HISS+SOC gives a Nb<sub>2</sub>TaC<sub>3</sub>(100) slab (P4/nmm) (6.3 Å film) (remark: doubtful: it includes the strain energy of another functional's geometry) a surface formation energy of 3.64 J/m^2.
N12 predicts that Rh<sub>4</sub>Ir (R-3m) has an electronic density of states near the Fermi level (within about 0.2 eV) of 1.310 states/eV per atom.
PBEsol predicts that a slab model of the (100) surface of AuY (about 11 Å thick, with Pd for the outermost Au) has an average nearest-neighbor distance of 2.885 angstrom, a thickness between the outermost atoms of 8.899 angstrom and a shortest interatomic distance between a substituted site and the remainder of the film of 2.807 angstrom.
r2SCAN predicts that Al<sub>3</sub>RhNb<sub>2</sub> (P6<sub>3</sub>/mmc) has an E<sub>form</sub> of -0.68 eV atom⁻¹.
HSE06 predicts that Au<sub>2</sub>BaSiS<sub>3</sub>Se (P1) has a computed largest energy gap near the Fermi level of 1.848 eV and a computed E<sub>LUMO</sub> − E<sub>HOMO</sub> of 1.848 eV.
AM05 predicts that the (11-20) surface of FeCoPt (P-6m2) (8.2 Å film) has a total magnetic moment per atom of 1.70 Bohr magnetons per atom.
LDA predicts that a BiRhBaO<sub>6</sub>(11-20) slab (P312) (8.1 Å film) has an ionization potential of 6.05 eV.
PBEsol predicts that a neutral Hf-on-Cr antisite defect in CrTi<sub>3</sub>HfC<sub>5</sub> (R3m) (40-atom cell) has an electronic density of states near the Fermi level (within about 0.4 eV) of 0.284 states/eV per atom.